DFT results

formula & symmetry & method & result \\
\hline
SnMoO$_{3}$ & Pc & r²SCAN+rVV10 & ρ 6.57 g cm⁻³; formation energy ΔE$_{cp}$ relative to the most competing phases 32 meV per atom; atomization energy per atom 5.45 eV per atom; density of states at the Fermi energy 0.13 per eV per atom \\
Cu$_{3}$MoO$_{6}$ & P$\bar{1}$ & DFT-r2SCAN & ρ 5.68 g cm⁻³; formation energy ΔE$_{cp}$ relative to the most competing phases 99 meV per atom; atomization energy per atom 4.63 eV per atom \\
MgTa$_{2}$Mn & C2/m & DFT-r2SCAN & ρ 10.67 g cm⁻³; formation energy ΔE$_{cp}$ relative to the most competing phases 385 meV per atom; atomization energy per atom 4.90 eV per atom; density of states at the Fermi energy 0.56 per eV per atom \\
PdGa$_{2}$Se$_{4}$ & C2/m & r²SCAN+rVV10 & ρ 5.54 g cm⁻³; atomization energy per atom 3.64 eV per atom \\